* interstitial-type O defect near the boundary of non-crystalline HfO₂ on non-crystalline InGa₃Zn₂O₈, 5.9 Å into the amorphous InGa3Zn2O8 from interface 1, bonded to 1 Ga + 1 O + 1 Zn at charge 0, bonded to 3 Ga at charge -2: HISS (remark: one site in one model; a metastable level in HSE06; includes a wider rearrangement of the stack; the defect moves or rebonds away from this site; not converged with the cell's size; its depth differs with its charge; the same calculation in HSE06 missed its lab check) E(-1/-2) − EV, with EV of amorphous InGa₃Zn₂O₈ 1.60 eV
* nitrogen on the oxygen site near the interface of a-Al₂O₃ on a-InGa₃Zn₂O₈, distance from interface 1 into the amorphous InGa₃Zn₂O₈: 6.3 Å: HISS (remark: one site in one model; the glass itself may hold the carrier; includes a wider rearrangement of the stack; an unsure charge correction; the same calculation in HSE06 missed its lab check) E(+4/-1) − EV, with EV of amorphous InGa₃Zn₂O₈ 3.36 eV